Simulation summary

* Nb2W2MoC5 (space group No. 156), neutral antisite tungsten on the molybdenum sublattice, 40 atoms/cell: v2-sregTM density of states within about 0.4 eV of the Fermi level 0.430 states/eV per atom
* Si3CGe2 (space group No. 156), antimony substituting for germanium (site 1 of 2), 1/8 substitution: r²SCAN density of states within about 0.4 eV of the Fermi level 0.148 states/eV per atom
* Y2ZnAl (space group No. 225), neutral vacant aluminum site, 32 atoms/cell: PBEsol density of states within about 0.4 eV of the Fermi level 0.774 states/eV per atom
* Sr2Au4Al3Ge (space group No. 115), silicon substituting for germanium, 1/4 substitution: PBEsol density of states within about 0.4 eV of the Fermi level 0.413 states/eV per atom
* Ti6CuZn (space group No. 123), neutral antisite copper on the zinc sublattice, 32 atoms/cell: HISS density of states within about 0.4 eV of the Fermi level 0.871 states/eV per atom
* Ca2Pt3PdZn4 (space group No. 21), silver substituting for zinc (site 2 of 3), 1/12 substitution: optB88-vdW density of states within about 0.4 eV of the Fermi level 0.286 states/eV per atom
* CaY2Te3 (space group No. 164), neutral vacant tellurium site (next to 6 Y), 24 atoms/cell: PBEsol density of states within about 0.4 eV of the Fermi level 0.497 states/eV per atom
* Ta5Ti3Si8 (space group Cm): HSE12s+SOC density of states within about 0.4 eV of the Fermi level 0.401 states/eV per atom, energy of mixing from TiSi and TaSi in the Pnma structure -20.16 meV/atom
* Ti2ZrMoC4 (space group No. 160): HSE06 density of states within about 0.4 eV of the Fermi level 0.196 states/eV per atom
* Ir5Cu2 (space group No. 71): LDA density of states within about 0.4 eV of the Fermi level 0.958 states/eV per atom
* BaBi3 (space group No. 221), silicon substituting for bismuth, 1/24 substitution: rev-vdW-DF2 (remark: doubtful) density of states within about 0.4 eV of the Fermi level 0.559 states/eV per atom
* Hf6CrSnPb (space group No. 174): OFR2 density of states within about 0.4 eV of the Fermi level 0.836 states/eV per atom, energy of mixing from Hf6CrSn2 and Hf6CrPb2 in the P-62m structure -0.304 meV/atom
* MnP-type PdSi (space group Pnma), Ni substituting for Pd, 1 in 16: HISS density of states within about 0.4 eV of the Fermi level 0.213 states/eV per atom
* YRh4Ga6 (space group No. 187), iron substituting for rhodium (10-fold site), 1/12 substitution: optPBE-vdW density of states within about 0.4 eV of the Fermi level 0.458 states/eV per atom
* HfCo4Ge6 (space group No. 121): HISS density of states within about 0.4 eV of the Fermi level 0.343 states/eV per atom
* LaYAgZn (space group No. 99), strontium substituting for yttrium, 1/8 substitution: HSE03 density of states within about 0.4 eV of the Fermi level 0.767 states/eV per atom